DFT results

Mo(CH3)F5 adsorbate on Mo(111) by rev-vdW-DF2 => shortest bond from adsorbate Mo to surface Mo 2.90 Å, shortest bond from adsorbate F to surface Mo 2.04 Å, Mo-C bond length within the adsorbate 2.16 Å, longest Mo-F bond length within the adsorbate 2.19 Å
solid Zr(C11H19NSi)Cl2 (C11H19NSi has SMILES CC(C)(C)[N-][Si](C)(C)c1ccc[cH-]1), ordered P-1 representation of a disordered molecular crystal, 2-formula-unit primitive cell, hypothetically packed as in the analogous Ti compound by rev-vdW-DF2 => mean Zr-Cl bond length 2.417 Å, mean Zr-N bond length 2.060 Å, mean Zr-C bond length 2.493 Å, shortest intermolecular Cl-H contact 2.71 Å, shortest intermolecular C-C contact 3.33 Å, shortest intermolecular H-H contact 2.21 Å
LaIrSi3 (space group I4mm), r2SCAN structure by r2SCAN meta-GGA => product ρλ of resistivity and mean free path (constant mean free path, along a) 19.8 ×10⁻¹⁶ Ω m², product ρλ of resistivity and mean free path (constant mean free path, along c) 18.0 ×10⁻¹⁶ Ω m², product ρλ of resistivity and mean free path (constant mean free path, from the conductivity's mean over directions) 19.2 ×10⁻¹⁶ Ω m²
amorphous InGaZnO4 cooled from the melt at 3 K/ps, Zn atom (bonded to 4 O; 3.80 Å from the defect) at an O vacancy holding one H (charge +1; as H on metal; the missing O was bonded to 2 In and 1 Zn; nearest metals Zn at 1.8 Å, In at 2.1 Å, In at 2.1 Å, Ga at 3.3 Å and Zn at 3.5 Å) by r2SCAN meta-GGA (remark: not checked against measurements; a learned potential made the glass; without the cell's charged background, about 0.2 eV higher per unit of positive charge; with the core hole its sign may differ) => initial-state Zn 1s binding-energy shift (relative to its element's mean in the defect-free film) 0.24 eV, initial-state Zn 1s binding-energy shift (relative to the same atom without the defect) 0.15 eV
TiN (space group Fm-3m), crystal surface cut parallel to the (9 -1 1) plane, off-axis (100), non-reconstructed, step termination of lowest PBEsol energy at midpoint μ, min. coordination 3 at N, nitrogen surplus of 0.5 atoms/period after accounting for bulk and terraces by DFT (PBEsol) (remark: not checked against measurements) => surface energy (chemical potentials midway between the pure elements' limits) 1.91 J/m²
ZrN (space group Fm-3m), vacancy-mediated Na diffusion, replacing zirconium, with a zirconium-site vacancy as its partner by PBEsol on r2SCAN geometries (remark: not checked against measurements; activation energies built on it missed their lab check) => migration barrier (in all three dimensions) 3.99 eV, top of the highest hop in which the guest moves (above the lowest guest-vacancy pair) 2.29 eV
reaction Rh(cod)(Cp)* → Rh(Cp)* + cod* on Rh(111) precovered with 5.1 O per nm², 1.57 nm² cell, cod: 1,5-cyclooctadiene by r2SCAN+rVV10//rev-vdW-DF2 (remark: the same calculation in rev-vdW-DF2 missed its lab check on clean surfaces' barriers; DFT didn't follow the whole path; the slab's lower magnetic state isn't used) => activation barrier from the adsorbed reactant 1.74 eV
the aqueous half-reaction [Ir(OH)2(H2O)4]²⁺ + H⁺ + e⁻ ⇌ [Ir(OH)(H2O)5]²⁺ by r2SCAN-D4/SMD//B3LYP-D4 with no outer waters (remark: the same calculation in ωB97M-V/SMD missed its lab check; the method's mean absolute error on like measurements is 0.26 V) => standard reduction potential vs SHE 0.69 V
HF adsorbed on amorphous SiO2 with 4.1 OH per nm², coverage 0.69 per nm², intact by RPA@PBEsol//r2SCAN+rVV10 (remark: not checked against measurements; one small patch, and a learned potential made the glass; the surface is metastable, as it has a lower form) => adsorption energy (negative if bound) -0.55 eV
hexagonal GaN, Na dopant on a Ga site, charge +1, spin 3/2, about C3v symmetry, nucleus: Ga with 4 N at 1.91 to 1.96 Å, 3.35 Å from the atom with the most spin, mean of 3 alike by HSE06 hybrid DFT (remark: the isotropic part lacks core polarization) => isotropic ⁶⁹Ga hyperfine coupling a -13.2 MHz, axial ⁶⁹Ga hyperfine coupling b (A∥ = a + 2b) 0.35 MHz
ordered Hf0.5Zr0.5O2 (space group Pc), Ga–vacancy defect pair (Ga_{Hf}–v_{O}), ordered alloy, lowest-energy configuration for each charge state by DD-r2SCAN (remark: not checked against measurements) => relaxation volume (charge +2, Fermi level at the valence band top) -2.9 Å³, relaxation volume (charge +2, Fermi level at the conduction band bottom) 1.4 Å³
amorphous oxide of In and Zn in the atomic ratio 1:3, In atom (bonded to 5 O; to 6 O without the defect; 2.21 Å from the defect) at an O vacancy (charge 0; the missing O was bonded to 1 In and 3 Zn; nearest metals Zn at 1.7 Å, Zn at 1.9 Å, In at 2.2 Å, Zn at 2.4 Å and Zn at 3.1 Å) by LAK on r2SCAN geometries (remark: such values missed their lab check, which had only other elements; a learned potential made the glass; it may ionize in a larger cell) => quadrupole coupling C_Q of ¹¹⁵In 212 MHz
CoCp2 adsorbed on a free monolayer of h-BN, molecular adsorption, coverage 0.74 nm⁻² by ωB97M-V//r2SCAN+rVV10 (remark: not checked against measurements) => adsorption energy (negative if bound) -0.53 eV
β-Si3N4(0001) (NH2: 6.0 nm⁻², NH: 6.0 nm⁻²), band of the rock of NH2 bonded to Si (9 modes per cell), in-plane cell area of 1.5 nm² by r2SCAN+rVV10 (remark: not checked against measurements) => infrared intensity (per cell, field normal to the surface) 0.1 km/mol
amorphous Al2O3 bearing 7.2 fluorine atoms per square nanometer, Cl atom (bonded to B, and to Al of the surface; Cl-B 1.88 Å, Cl-surface Al 2.59 Å) of intact adsorbed BCl3, surface concentration Γ = 0.90 nm⁻² by HSE06 ΔSCF on r2SCAN+rVV10 geometries (remark: not checked against measurements; one small patch, and a learned potential made the glass; the surface is metastable, as it has a lower form; partly dissociated, with a bond stretched by over 18%; at best metastable, as a reacted form is lower; a bond of the surface opens) => core-level Cl 2p3/2 binding-energy shift (relative to Cl bonded to B in gaseous BCl3) -0.83 eV
diamond cubic Si, I substitutional, q = +1, n_def = 1 × 10²⁰ cm⁻³, no scattering by free carriers by HSE06 (partly with r2SCAN force constants) + T-matrix and Boltzmann transport (remark: the same calculation in r2SCAN missed its lab check on dopants that give free carriers; rough, as its electronic state depends on the k-points) => mean phonon-defect scattering rate from the mass change alone (1 THz) 0.39 ns⁻¹, mean phonon-defect scattering rate from the mass change alone (1.5 THz) 2.7 ns⁻¹, mean phonon-defect scattering rate from the mass change alone (2 THz) 16 ns⁻¹, mean phonon-defect scattering rate from the mass change alone (3 THz) 330 ns⁻¹, mean phonon-defect scattering rate from the mass change alone (4 THz) 87 ns⁻¹, mean phonon-defect scattering rate from the mass change alone (6 THz) 63 ns⁻¹
pristine W(110), reaction WCl5 → WCl4* + Cl* at a full inhibitor layer of acetylacetone (enol) (bound by Hacac → C5H7O2* + ½ H2; 2.7 per nm²), 10 Pa gas pressure, 1.48 nm² cell by transition-state theory on rev-vdW-DF2//r2SCAN+rVV10 (remark: not checked against measurements; from a constrained structure, not a true saddle; the adsorbed precursor is ionized, so this holds only at about one per cell; the top may be a constrained point on the way into the layer; with estimated vibrations) => log10 of the rate constant of the reaction from the adsorbed state in s⁻¹ (400 °C) 2.9
(100) facet of HfF4, reaction Hf* + 4 F* + 2 CH3SH(g) → Hf vacancy + HfF2(SCH3)2(g) + 2 HF(g) at a top Hf atom (originally bonded to 6 F), surface area of 1.52 nm² per cell by RPBE//r2SCAN+rVV10 (remark: r2SCAN+rVV10 missed its lab check on which materials etch) => overall reaction energy per atom removed 2.79 eV
a-InGaZnO (In:Ga:Zn = 4:1:1), In atom (bonded to 5 O at 2.05 to 2.19 Å), quenched, defect-free, sample ID 2 by r2SCAN with semicore states (remark: such values missed their lab check, which had only other elements; a learned potential made the glass; the sign means little, as η is near 1) => quadrupole coupling C_Q of ¹¹⁵In -98 MHz
ZrI4 (space group C2/c) by optB88-vdW//rev-vdW-DF2 (remark: not checked against measurements; has imaginary modes) => formation energy (from solid Zr and I₂ gas) -1.33 eV per atom
pristine MgO(100) after adsorption of 11.4 HCl/nm², surface area of 1.41 nm² per cell by r2SCAN+rVV10 (remark: a rebuilt layer, which a real surface needn't reach) => mean Bader charge before the modification (surface Mg bonded to 1 Cl of the added atoms) 1.74 e, mean Bader charge after the modification (surface Mg bonded to 1 Cl of the added atoms) 1.75 e, mean length of the intact back bonds to O before the modification (surface Mg bonded to 1 Cl of the added atoms) 2.095 Å, mean length of the intact back bonds to O after the modification (surface Mg bonded to 1 Cl of the added atoms) 2.084 Å
dissociation of adsorbed SiF2I into SiFI* and F* on Si-terminated Mo3Si(110) by rev-vdW-DF2 => Si-F distance in the transition state (breaking bond) 2.40 Å, magnitude of the transition state's imaginary frequency (rigid slab) 93 cm-1, net Bader charge on the adsorbate in the transition state -0.82 e, zero-point correction to the forward barrier -0.03 eV
m-HfO2, Na dopant on a Hf site, N↑ − N↓ equivalent to 2 μB at q = +1 and 1 μB at q = 0 by HISS (remark: the same atoms are lower as another defect; one vibration describes it poorly; from an extrapolated curve; such values missed their lab check) => Huang Rhys factor (charge +1, from the geometry of charge 0) 53
Si:Sb (Fd-3m, [Sb] = 7.7×10²⁰ cm⁻³, 1.56% of Si sites), periodically repeated neutral dopants, lattice constants fixed at the undoped r2SCAN values, no SOC by TASK on r2SCAN geometries (remark: the same calculation in HSE06 missed its lab check) => Fermi level above the valence band edge 1.232 eV, optical effective mass of the electrons 0.349 m_e, unscreened plasma energy 1.75 eV
amorphous oxide of Ga and Zn in the atomic ratio 1:1, O atom (bonded to 1 Ga and 2 Zn at 1.85 to 1.94 Å), quenched, defect-free, sample ID 1 by r2SCAN with semicore states (remark: such values missed their lab check; a learned potential made the glass) => quadrupole coupling C_Q of ¹⁷O -4.23 MHz
InP (F-43m) with Bi on 6.25% of the P sites (1.2×10²¹ cm⁻³), periodic array of neutral dopants, at the undoped r2SCAN+rVV10 lattice, no spin-orbit coupling by TASK on r2SCAN geometries (remark: not checked against measurements) => shift of the valence band edge on doping (aligned at the host's cores) 0.219 eV, spectral weight kept by the valence band edge 85 %, share of the valence band edge on Bi 15 %, shift of the conduction band edge on doping (aligned at the host's cores) 0.008 eV, spectral weight kept by the conduction band edge 94 %, share of the conduction band edge on Bi 1.8 %
clean nickel (111) surface, ordered monolayer of the thiol C4H10S (R-SH → RS* + ½ H2, R = butyl) by BEEF-vdW on rev-vdW-DF2 geometries (remark: not checked against measurements; a small difference, which magnifies errors) => reaction energy per added molecule (on going from 3.85 to 4.81 per nm², negative if favourable) -1.8 eV, reaction energy per added molecule (on going from 4.81 to 5.50 per nm², negative if favourable) -0.8 eV
gaseous MoO(OSiH3)(OH)Br2 by ωB97X-D3(BJ) => dipole moment 1.97 D
threefold-coordinated Si site (two Si neighbors, one O neighbor) with F added to its dangling bond near the HfO2/Si(001) boundary, d = 0.5 Å into Si, interface 1: upper Si(001)/HfO2 by HISS (remark: one site in one model; shallow levels aren't counted; a lower structure may be missing) => stable charge across the gap of Si 0.00 e
AlN(10-10) with one NH2 on each surface Al atom and one H on each surface N atom, C atom (in C4H10AlO; bonded to 3 H and C; one of 2 alike) of the adsorbed product of the step N-H* + AlMe2(OiPr) → N-AlMe(OiPr)* + CH4, surface concentration Γ = 1.08 nm⁻² by r2SCAN on r2SCAN+rVV10 geometries (remark: the product may have lower forms) => Bader charge of C (ground state) -0.01 e, Bader charge of C (with the core hole, counting its charge) -1.10 e, adsorbate's gain of Bader electrons with the core hole (which overstates the charge transfer) 0.10
otherwise H-covered Si(001)-2×1, with one Ga atom just under the site, reaction Ge2H6(g) → GeH3* + GeH3* (dissociative adsorption) at the two atoms of one dimer (bare Si and bare Si), 2.36 nm² cell by r2SCAN+rVV10 (remark: not checked against measurements; other bonds change too; the product isn't quite the equation's) => reaction energy (from the separated reactants to the product) -0.79 eV
the reaction H2* → 2 H* on Al-terminated Al3Ta(110) by harmonic transition-state theory on optB88-vdW//rev-vdW-DF2 (remark: the same calculation in rev-vdW-DF2 missed its lab check on barriers) => log10 of the forward rate constant in s⁻¹ (200 °C) -0.1, log10 of the forward rate constant in s⁻¹ (300 °C) 1.6, log10 of the forward rate constant in s⁻¹ (400 °C) 2.8, log10 of the backward rate constant in s⁻¹ (300 °C, per site at unit coverages) 5.9, log10 of the reaction probability per collision from the gas (300 °C) -9.8